First-principles data

Within r2SCAN+rVV10//rev-vdW-DF2, the decomposition of surface-bound SiH(CH3)3 to surface-bound Si(CH3)3 and H on Ru(0001) with 11.8 coadsorbed Si atoms per nm² (periodic surface cell of 1.02 square nanometres) (remark: the same calculation in rev-vdW-DF2 missed its lab check on clean surfaces' barriers; the surface itself rearranges; counts from the reactant's rearranged layer; the clean surface's value is doubtful) is found to have a transition-state destabilization relative to the clean surface, both energies referenced to the gas (positive = less stable) of 0.13 eV.
Within rev-vdW-DF2, the reaction MoH2Cp2* → MoH2(cyclo[CCHCHCHCH])(Cp)* + H* on Mo(110) precovered with 11.4 NH per nm² (periodic surface cell of 1.75 square nanometres) (remark: this method missed its lab check on clean surfaces' barriers; the layer rearranges into a higher form than its reference, and a lower one may exist; the barrier may be too low, as DFT didn't follow the whole path; it binds differently on the clean surface) is found to have a transition-state destabilization relative to the clean surface, both energies referenced to the gas (positive = less stable) of 4.41 eV.